Simulation summary

Crystal	Case	Theory	Remark	Result
biaxially strained (−3.0%) clean Si(001)-(2×1)	reaction Ge2H6(g) → GeH3* + GeH3* (dissociative adsorption; the two halves go to facing atoms of two dimer rows) at whichever two nearby dimer atoms give the lowest path (bare Si and bare Si), A = 2.22 nm² per surface cell	HSE06-D3(BJ)//r2SCAN+rVV10	not checked against measurements	adsorption energy before reaction (negative if bound) -0.92 eV; reaction energy (from the separated reactants to the product, at the best site found) -2.72 eV
AlN(10-10), with one OH on each top Al and one H on each top N	reaction O-H* + HfCl4 → O-HfCl3* + HCl (first ligand exchange), 0.93 nm² cell	rev-vdW-DF2//r2SCAN+rVV10	not checked against measurements	adsorption energy before reaction (negative if bound) -2.05 eV
amorphous SiO2 surface with 4.1 OH nm⁻²	etch step (*O)2SiF(OH) + HF(g) → (*O)2SiF2 + H2O(g) (HF replacing OH), initial Si site coordination: 1 F at 1.59 Å + 3 O at 1.59/1.61/1.63 Å, A_cell = 1.45 nm²	ωB97M-V//r2SCAN+rVV10 with a CCSD(T) cluster correction	not checked against measurements; one patch of a glass that a learned potential made; one site of one small amorphous model; the reference surface relaxed to a lower form; the surface is metastable, as it has a lower form	adsorption energy before reaction (negative if bound) -0.45 eV; reaction energy (from the separated reactants to the separated products) -0.28 eV; reaction energy (from the separated reactants to the adsorbed products, before desorption) -0.59 eV; desorption energy of the gaseous product 0.31 eV
(0001) surface of β-Si3N4 with 6.0 NH2 nm⁻² and 6.0 NH nm⁻²	etch step (*N)2(*NH)Si(NH2) + H2O(g) → (*N)(*NH)Si(NH2)(OH) + *NH (H2O breaking the Si-N back bond (to *N)), surface area of 1.50 nm² per cell	RPBE//r2SCAN+rVV10	not checked against measurements	adsorption energy before reaction (negative if bound) -0.19 eV; reaction energy (from the separated reactants to the product) 1.82 eV; reaction energy (from the separated reactants to the product, at the best site found) 0.41 eV
H-covered In0.5Ga0.5P(001)-2×2	reaction AsH3(g) + H* → AsH2* + H2(g) (exchange with a surface group; the molecule's H atom bonds to the surface group's H atom, and the rest of the molecule stays on the surface) at a surface P atom, one H on each dimer, 1.28 nm² cell	ωB97M-V//r2SCAN+rVV10	not checked against measurements; one random arrangement of the alloy	adsorption energy before reaction (negative if bound) -0.39 eV; reaction energy (from the separated reactants to the separated products) 0.54 eV; reaction energy (from the separated reactants to the adsorbed products, before desorption) 0.49 eV; desorption energy of the gaseous product 0.05 eV
hydrogen-covered germanium (110) surface	reaction Si2H6(g) + H* → SiH3* + SiH4(g) (exchange with a surface group; the molecule's Si atom gives one of its own H atoms to the leaving group, and takes the surface's) at a surface Ge atom, A = 1.36 nm² per surface cell	RPBE//r2SCAN+rVV10	not checked against measurements	adsorption energy before reaction (negative if bound) 0.15 eV; reaction energy (from the separated reactants to the separated products) -0.06 eV; reaction energy (from the separated reactants to the adsorbed products, before desorption) 0.04 eV; desorption energy of the gaseous product -0.10 eV
4H-SiC(0001) that is otherwise covered with H	reaction C2H2(g) → C2H2* (addition to dangling bonds; one C atom bonds to the bare site) at a bare Si atom, Si-H at a neighbouring site, 0.98 nm² periodic surface cell	r2SCAN+rVV10	not checked against measurements	adsorption energy before reaction (negative if bound) -0.15 eV; reaction energy (from the separated reactants to the product) -1.33 eV
bare α-MoO3(010)	ligand transfer O* + CF4 → O-CF3* + F*, which hands F to a top Mo atom (originally bonded to 6 O), 1.29 nm² cell	HSE06-D3(BJ)//r2SCAN+rVV10	not checked against measurements; the slab may be too thin	adsorption energy before reaction (negative if bound) -0.11 eV; reaction energy (from the separated reactants to the product) 0.71 eV
Cl-covered Si(001)-(2×1) whose reaction site has one Ge atom directly underneath	reaction H2(g) + Cl* → H* + HCl(g) (exchange with a surface group; the two bonds swap partners) at a surface Si atom, A = 2.36 nm² per surface cell	HSE06-D3(BJ)//r2SCAN+rVV10	not checked against measurements	adsorption energy before reaction (negative if bound) -0.05 eV; reaction energy (from the separated reactants to the separated products) 0.76 eV; reaction energy (from the separated reactants to the adsorbed products, before desorption) 0.58 eV; desorption energy of the gaseous product 0.18 eV